compound & symmetry & system & method & remark & surface energy [J/m2] \\
\hline
Cu$_{3}$Al & P6$_{3}$/mmc & (0001) facet, t$_{film}$ = 8.4 Å & r2SCAN & - & 1.49 \\
Al$_{12}$Si & Im-3 & (001) facet, t$_{film}$ = 3.8 Å & HSE06 & doubtful: it includes the strain energy of another functional's geometry & 0.94 \\
orthorhombic PtSi & Pnma & (110) surface, 6.1 Å film & MACE-MPA-0 (machine-learned potential) & - & 1.36 \\
CoNiCu$_{2}$ & P3m1 & (11-20) facet, t$_{film}$ = 7.4 Å & MACE-MPA-0 (machine-learned potential) & - & 2.00 \\
Sn$_{2}$HgBi$_{2}$ & P-1 & (100) facet, t$_{film}$ = 8.8 Å & r2SCAN & doubtful: it includes the strain energy of another functional's geometry & 0.32 \\
Hf$_{3}$Al$_{2}$ & P4$_{2}$/mnm & (100) facet, t$_{film}$ = 11.2 Å & r2SCAN & - & 2.15 \\
W$_{2}$NiP$_{3}$ & C2/m & (100) facet, t$_{film}$ = 18.2 Å & r2SCAN & - & 1.98 \\
Ba4ZnO & Cmcm & (001) surface, 10.7 Å film & PBEsol & - & 0.37 \\